Computed values

At the r2SCAN+rVV10 level, Pt in an interstitial position in cristobalite-like GeSe$_2$ (I$\bar{4}$2d) shows a platinum Bader net charge at a total defect charge of +2 of 0.06 e, a platinum Bader net charge at a total defect charge of +1 of -0.04 e, a platinum Bader net charge at a total defect charge of 0 of -0.17 e and a platinum Bader net charge at a total defect charge of -2 of -0.19 e.